{"compound": "polar orthorhombic (space group No. 29) ZrO2 with Ca on 3.12% of cation sites, compensating V_O on 1.56% and uncompensated V_O on 3.12% of O sites", "system": "0 GPa, one Zr31CaO61 quasirandom supercell, lowest of the unconstrained ferroelectric switching paths found, 32 formula units", "method": "r2SCAN+rVV10", "volume per cation site at the transition state [Å3]": 33.87, "calculated energy gap (at the transition state) [eV]": 1.43}
{"compound": "CH3N(CH2)CH3* → CH3N(CH2)CH2* + H* on Al/Cu-terminated η2-CuAl(001) (axes b < c < a)", "method": "optB88-vdW//rev-vdW-DF2", "remark": "the same calculation in rev-vdW-DF2 missed its lab check", "activation barrier relative to the adsorbed reactant [eV]": 1.49}
{"compound": "α-cristobalite SiO2(101) with 4.9 single silanols per nm²", "system": "band of the bend of OH bonded to Si (mixed with the Si-O stretch of OH bonded to Si; motion of the slab's own bonds; the 3rd highest in wavenumber of 3 such; 2 modes per cell) at the reacting site before the step Zr-O-H* + HfCl4 → Zr-O-HfCl3* + HCl (earlier: ZrCl4 binds at O-H and loses Cl as HCl, then H2O replaces the grafted group's Cl with OH, releasing HCl (three times)), 1.6 nm² cell", "method": "rev-vdW-DF2", "remark": "such values missed their lab check in r2SCAN+rVV10", "ω_harm (intensity-weighted mean) [cm^-1]": 867}
{"compound": "rearranged bare-surface C54-TiSi2(001) with 11.5 O atoms per nm² adsorbed", "system": "removal of one surface atom as Ti(g), surface area of 1.57 nm² per cell", "method": "r2SCAN+rVV10", "remark": "not checked against measurements; a rebuilt layer, which a real surface needn't reach; an upper bound; r2SCAN+rVV10's magnetism here may be an artefact", "ΔE_removal at the most favorable site found, with any ligands drawn from the surface [eV]": 6.40}
{"compound": "TiCl* + H* → Ti* + HCl* on Ti5Si3(0001) (mixed Si/Ti termination)", "method": "rev-vdW-DF2", "remark": "this method puts whole depositions too far uphill; the program warned about an electronic state", "ΔE_r (each adsorbed species calculated separately) [eV]": 3.29}
{"compound": "amorphous indium gallium zinc oxide with an atomic ratio of In:Ga:Zn = 3:2:1", "system": "Ga atom (bonded to 4 O; 3.49 Å from the defect) at interstitial H (charge -1; as H on metal; nearest metals Ga at 1.6 Å, Ga at 2.9 Å, In at 3.0 Å, Zn at 3.5 Å and Ga at 3.5 Å)", "method": "LAK on r2SCAN geometries", "remark": "such values missed their lab check; a learned potential made the glass; usually not the lowest form at this charge", "C_Q (e²qQ/h) of ⁷¹Ga [MHz]": 18.2}
{"compound": "clean Ir(111)", "system": "ordered monolayer of the thiol C7H8S (R-SH → RS* + ½ H2, R = benzyl), 5.24 × 10¹⁴ molecules/cm², 2 per cell", "method": "optB88-vdW on rev-vdW-DF2 geometries", "remark": "this kind of calculation missed its lab check; such changes were mostly too negative; noisy by about 0.05 eV", "work function shift ΔΦ on coating [eV]": -2.08}
{"compound": "WSi2", "space_group": "#139", "system": "H_{i} diffusion, H adjacent to 2 Si and 1 W at the highest saddle for diffusion parallel to the (001) plane", "method": "r²SCAN", "shortest hydrogen-silicon distance [Å]": 1.62, "shortest hydrogen-tungsten distance [Å]": 1.71, "H offset from the nearest ideal Si position [Å]": 1.41, "site-to-site distance d for the H jump [Å]": 2.27}
{"compound": "clean Cu(110)", "system": "ordered monolayer of the thiol C10H5F17S (R-SH → RS* + ½ H2, R = 1H,1H,2H,2H-perfluorodecyl), 3.72 × 10¹⁴ molecules/cm², 2 per cell", "method": "BEEF-vdW on rev-vdW-DF2 geometries", "remark": "this kind of calculation missed its lab check; without the metal adatoms that real thiolates bind; such changes were mostly too negative; a thicker slab binds a little more weakly", "work function shift ΔΦ on coating [eV]": 0.95}
{"compound": "gas-phase dissociative electron attachment e⁻ + WCl4(OiPr)2 → WCl4(OiPr) + OiPr⁻", "method": "B2GP-PLYP-D3(BJ)//ωB97X-D3(BJ)", "remark": "not checked against measurements", "minimum energy thermochemically required for the reaction at 0 K [eV]": 1.57}
{"compound": "SiH2I2 adsorbed on the Si-terminated NbSi2(10-12) surface pre-covered by 5.2 I nm⁻²", "system": "in-plane cell area 1.53 nm²", "method": "rev-vdW-DF2", "remark": "the surface itself rearranges", "maximum I–Si bond distance in the adsorbate [Å]": 2.48, "maximum Si–H bond distance in the adsorbate [Å]": 1.49}
{"compound": "H-decorated N dangling bond with two Si neighbours near the interface of Si3N4 on the polar surfaces of GaN", "system": "3.3 Å deep in a-Si3N4 on Ga-face GaN (0001), interface 1", "method": "r²SCAN", "remark": "one site in one model; the defect moves or rebonds away from this site; a lower structure may be missing; not checked against measurements", "energy cost of removing the bound H as a free atom with E_F at mid-gap of GaN [eV]": 4.60, "H binding energy relative to the gas-phase atom (positive when bound, electron chemical potential at the GaN CBM) [eV]": 3.42}
{"compound": "HBr adsorbed on fluorinated monoclinic ZrO2(001), with 7.5 bridging F per nm²", "system": "coverage 0.93 per nm², reacted: split into Br (on Zr) and H (on O), 1 Br-H bond opened", "method": "HSE06-D3//r2SCAN+rVV10", "remark": "not checked against measurements; other products may be lower", "adsorption energy with surface reaction, referenced to the gas-phase molecule (exothermic negative) [eV]": -1.42}
{"compound": "2H-AlN", "system": "Na on the Al site (Na_{Al}), charge +1, spin 3/2, about C3v symmetry, nucleus: N with 3 Al at 1.86 Å and 1 Na at 2.22 Å, 3.49 Å from the atom with the most spin", "method": "HSE06", "PAW-sphere p spin population of the atom [electrons]": 0.203}
{"compound": "polar orthorhombic (Pca21) Hf0.5Zr0.5O2 with Ca on 6.25% of the cation sites and compensating vacancies on 3.12% of the O sites", "system": "(001)-oriented film at +2% biaxial strain, single Hf15Zr15Ca2O62 special quasirandom structure, lowest unconstrained polarization-switching path found for 32 formula units", "method": "r2SCAN+rVV10", "volume per cation site at the transition state [Å3]": 34.90, "calculated energy gap (at the transition state) [eV]": 3.98}
{"compound": "amorphous indium gallium zinc oxide with an atomic ratio of In:Ga:Zn = 2:1:2", "system": "O atom (bonded to 2 In and 1 Ga; 3.57 Å from the defect) at interstitial H (charge +1; as a hydroxyl; nearest metals In at 2.5 Å, In at 2.5 Å, In at 2.7 Å, Zn at 3.0 Å and In at 3.3 Å)", "method": "r²SCAN", "remark": "such values missed their lab check; a learned potential made the glass", "¹⁷O quadrupolar coupling constant C_Q [MHz]": 4.86, "asymmetry parameter η of the electric field gradient tensor": 0.44}